First-principles data

compound	symmetry	case	method	remark	result	experiment
SnSeO5	C2/c	-	r2SCAN+rVV10	-	volume 14.0 Å³/atom	-
alpha-Ta2C	P-3m1	Ir substituting for Ta, 16.7% Ir	r2SCAN+SOC	-	density of states within about 0.4 eV of the Fermi level 0.438 states/eV per atom	-
Ga2Ni2YMg	P-3m1, trigonal	-	SevenNet-l3i5 (machine-learned potential)	-	energy of formation -0.50 eV/atom	-
Bi5SbS4Te5	Cm, monoclinic	sheet, number of layers: 2	DFT (LDA)	-	electron affinity 4.95 eV	-
Ga2InAs3	Pmm2, orthorhombic	Ga-site Al (site 2 of 3), 1 of 8 replaced	DFT (LDA)	doubtful: it includes the strain energy of another functional's geometry	substitution energy -0.28 eV	-
BiLi2CsBr6	R-3, rhombohedral	(11-20)-oriented surface, 3.5 Å thick film	DFT-HSE06	-	ionization energy 7.14 eV	-
FeMnTa2	Fm-3m, cubic	-	DFT-r2SCAN	-	lattice constant a 6.109 Å; density 13.77 g/cm³; mean distance to the nearest neighbour 2.645 Å; shortest distance between two atoms 2.645 Å	-
alpha-MoB2	P6/mmm	Cu substituting for Mo, 12.5% Cu	DFT-r2SCAN	-	lattice constant a 3.035 Å; lattice constant c 3.266 Å; mean distance from the doped site to its 12 nearest neighbours 2.379 Å; change in volume per atom -0.605 %	-
Ag2CrBr6	R-3	-	optB88-vdW	-	density of states within about 0.2 eV of the Fermi level 1.016 states/eV per atom; spin polarisation near the Fermi level 26.36 %; largest spin moment on one atom 2.862 μB	-
Ta5NbMo6	Immm	neutral Nb-on-Ta antisite (site 2 of 3), 24-atom cell, from the pure elements	PET-OMAD-S (machine-learned potential)	-	defect formation energy 0.12 eV	-
Ga4N2PAs	Cm, monoclinic	(010)-oriented surface, 7.1 Å thick film	MACE-MPA-0 (machine-learned potential)	-	surface energy 0.31 J/m2	-
Zr2HfS6	-	Hf-site Bi in a sheet, 1 of 4 replaced	DFT-PBEsol	-	work function 6.57 eV	-
Pd3Cu2In	Cmmm	(010) surface, 6.2 Å film	DFT-PBEsol	-	density of states within about 0.2 eV of the Fermi level 0.326 states/eV per atom	-
Cr8Ru	I4/mmm	(110) surface, 6.0 Å film	DFT-r2SCAN	doubtful	net moment 0.19 μB/atom	-
SrBa2Cl6	Immm, orthorhombic	(110)-oriented surface, 8.2 Å thick film	DFT-HSE06	-	theoretical band gap 6.52 eV	-
rutile GeO2	-	O-site Br, 1 of 16 replaced	optB86b-vdW	-	theoretical widest gap near the Fermi level 1.034 eV; theoretical gap between filled and empty levels 0.000 eV	undoped GeO2 (rutile, P42/mnm): band gap = 4.68 eV
BiTl2LaSe4	P2/m, monoclinic	-	DFT (LDA)	doubtful: it includes the strain energy of another functional's geometry	energy of formation -0.84 eV/atom	-
Sr2CdO3	Immm	neutral Cd-on-Sr antisite, 30-atom cell, from the pure elements	DFT-r2SCAN	-	defect formation energy 3.51 eV	-
In3Pd2Ca2	-	(110) film, roughly 8 angstroms thick, using the ordered phase's crystallographic axes, outermost calcium atoms replaced by barium	DFT-PBEsol	-	work function 2.35 eV	-
CuMn4Ti5	P4/mmm, tetragonal	-	DFT-PBEsol	-	density of states within about 0.2 eV of the Fermi level 0.981 states/eV per atom; spin polarisation near the Fermi level -20.61 %; shear modulus (Hill average) 49.58 GPa; Young's modulus (Hill average) 135.9 GPa; elastic constant C11 308.6 GPa; elastic constant C12 110.5 GPa	-
CrMo2	P-3m1, trigonal	Mo-site Re, 1 of 18 replaced	DFT-PBEsol	doubtful	density of states within about 0.4 eV of the Fermi level 0.803 states/eV per atom	-
NiBaF4	Cmc2_1, orthorhombic	(010)-oriented surface, 14.4 Å thick film	DFT-PBEsol	-	ionization energy 5.58 eV	-
GaRh2V	P4/mmm, tetragonal	(110)-oriented surface, 7.9 Å thick film	r2SCAN-L	-	density of states within about 0.2 eV of the Fermi level 0.830 states/eV per atom	-
Fe10O11	P-1, triclinic	Fe-site Os (site 3 of 5), 1 of 20 replaced	DFT-r2SCAN	not the ground state	density of states within about 0.4 eV of the Fermi level 0.284 states/eV per atom; spin polarisation near the Fermi level -99.65 %; net spin moment of the cell 80 μB; largest spin moment on one atom 3.747 μB	-
SnCu4Ni2Sb7	Pm, monoclinic	-	DFT-r2SCAN	-	density of states within about 0.4 eV of the Fermi level 0.411 states/eV per atom	-
Ni7Al3	C2/m	-	WC	-	theoretical band gap 0.00 eV	-
Al2GaInP4	R3m, rhombohedral	neutral Ga-site vacancy, 32 atoms per supercell	DFT-PBEsol	-	largest spin moment on one atom 0.176 μB	-
HfO2	Pmn2_1, orthorhombic	(100)-oriented surface, 5.1 Å thick film	DFT-HSE06	-	ionization energy 6.07 eV	-
Ca2Ir2GeSi	P4mm	neutral H interstitial, 24-atom cell	DFT-r2SCAN	-	density of states within about 0.4 eV of the Fermi level 0.403 states/eV per atom	-
Cs3ClBr2	P-3m1, trigonal	neutral Cs-site vacancy (next to 3 Br and 3 Cl), 24-atom supercell, referenced to the pure elements	DFT-r2SCAN	-	defect formation energy 5.45 eV	-
Co2CuAl3	P4/mmm	(110) surface, 6.0 Å film	SOGGA	-	work function 4.79 eV	-
Sc2Sr2BaO6	I4/mmm, tetragonal	neutral native Sr interstitial, 33-atom supercell, referenced to the pure elements	DFT-HSE06	doubtful: it includes the strain energy of another functional's geometry	defect formation energy 5.26 eV	-